Computed values

## MoF₅* → MoF₄* + F* on H-precovered, Si-terminated Mo₃Si(110) (14.8 H/nm²), cell cross-section 1.35 nm^2
rev-vdW-DF2 results
remark: the layer rearranges into a higher form than its reference, and a lower one may exist; further bonds break past the saddle
Mo–F distance in the transition state, breaking bond: 2.91 Å
imaginary frequency of the transition state (magnitude, rigid slab): 63 1/cm
Bader charge on the adsorbate in the transition state (net): -2.40 e
zero-point energy correction to the forward activation energy: -0.02 eV